Calculated properties

| Formula | Case | Functional | Remark | Net spin on all the H atoms [electrons] | Net spin on all the S atoms [electrons] | Net spin on all the Si atoms [electrons] |
|---|---|---|---|---|---|---|
| Si-I | interstitial H atom neighboring a substitutional S atom (H_{i}–S_{Si}), charge 0, spin 1/2, about C3v symmetry | PBEsol on HSE06 geometries | the cell is far too small for this state | 0.00 | 0.04 | 0.96 |